r2SCAN+rVV10 run on Si6 Sr1 (space group Cmcm), Al(Si) (site 2 of 3), 1 in every 36 substituted finished: substitution energy = -0.25 eV
r2SCAN run on Sb3 Se1 Zr5 (space group P63/mcm), Se(i)×, vs. pure elements, 36 atoms/cell finished: formation energy = 2.93 eV
r2SCAN run on A15 V3Co, As(V), 1 in every 24 substituted finished: D(E) averaged from about 0.4 eV below to about 0.4 eV above EF = 0.924 states/eV per atom
PBEsol run on Cu1 K1 S1 (space group Pnma), Cd(Cu), 1 in every 8 substituted finished: net spin magnetization integrated over the cell = 0.934 μB, maximum atom-resolved spin moment = 0.133 μB
SOGGA run on C3 Ga2 Ti5 (space group R-3m), Ti(Ga)×, periodic cell with 40 atoms finished: D(E) averaged from about 0.4 eV below to about 0.4 eV above EF = 0.426 states/eV per atom
HISS+SOC run on Ba4PBiO (space group I4mm), (100) surface, 7.7 Å film (remark: doubtful: it includes the strain energy of another functional's geometry) finished: surface energy σ = 0.58 J/m^2
r2SCAN run on wolframite-type indium vanadate, Er replacing In, 1 in 4 finished: net spin magnetization integrated over the cell = 3 μB, maximum atom-resolved spin moment = 2.926 μB
r2SCAN+SOC run on Au1 Se1 Tl1 (space group C2/m), Bi(Se), 1 in every 12 substituted (remark: doubtful: it includes the strain energy of another functional's geometry) finished: substitution energy = 1.41 eV
r2SCAN run on V2Co2Zn (space group P4/mbm) (remark: without LO-TO splitting) finished: top zone-centre optical mode = 331 cm^-1
PET-OMat-S (machine-learned potential) run on Mg1 Si1 Te4 Tl2 (space group I-42m) finished: polycrystalline shear modulus in the Voigt-Reuss-Hill approximation = 8.98 GPa, Young's modulus (Voigt–Reuss–Hill average) = 23.41 GPa, c11 = 28.85 GPa, c12 = 13.51 GPa, c13 = 12.51 GPa, c33 = 47.50 GPa
r2SCAN run on C2 Mn1 Pt1 V4 (space group Immm) finished: computed energy gap = 0.00 eV
r2SCAN+rVV10 run on chalcopyrite ZnSnAs2, Au(Zn), 1 in every 8 substituted finished: substitution energy = 1.31 eV